DFT results

compound; symmetry; case; functional; result
Ba2ZrSbO6; R3; -; r2SCAN with independent particles and HSE06's gap; "Abbe no. 15.5; polarization anisotropy of the absorption onset 0.00 eV; independent-particle electronic dielectric constant 4.55; photovoltaic efficiency limit for an absorber thickness of 500 nm 2.2 %; α(589 nm) 0.00 per μm"
Mn3HF5; Cmmm; -; r2SCAN+U; compression modulus 86 GPa
Al2SbAs; I-42d; (102) surface; DFT-r2SCAN; surface energy σ 0.73 J/m^2
MgZnIn2 intermetallic; P4/mmm; -; r2SCAN+rVV10; formation energy from the elements -0.01 eV/atom
GdTaO3; Ima2; -; DFT-r2SCAN; total magnetic moment per atom 0.00 μB/atom
PoO(SeO3); Pmc21; -; r2SCAN+rVV10; atomic volume 14.1 A^3/atom
molybdenum chromium carbide (MoCrC2); P-6m2; (10-10) face, ISPIN = 1; DFT-r2SCAN; surface energy σ 2.81 J/m^2
BeLa2GeO6; C2; -; DFT-r2SCAN; "G-modulus 52 GPa; Young's modulus 138 GPa"
GaSiCN; P3m1; -; DFT-HSE06; total magnetic moment per atom 0.00 μB/atom
CdPbRb2Br4Cl2; P2_1/c; -; r2SCAN+rVV10; compression modulus 26 GPa
titanium tin oxide (Ti2Sn3O10); Cmm2; -; HSE06, of the electrons alone, at long wavelengths; "linear birefringence 0.150; refractive index (RI) 2.144"
titanium technetium carbide (Ti2Tc2C3); C2/m; (1 0 1) face; DFT-r2SCAN; E_vac − E_F 4.10 eV
copper aluminum oxide (Cu2AlO2); P-3m1; -; DFT-r2SCAN; "calculated density 5.97 g/cm^3; formation energy with respect to competing phases 110 meV per atom; cohesive energy per atom 5.13 eV/atom; DOS(E_F) 0.29 per eV per atom"
double perovskite AlSr2SbO6; -; -; DFT-HSE06; computed band gap 4.24 eV
SrPd2Al2 intermetallic; P4/nmm; -; DFT-r2SCAN; total magnetic moment per atom 0.00 μB/atom
copper scandium oxide (CuScO3); Pnma; -; r2SCAN+U; total magnetic moment per atom 0.00 μB/atom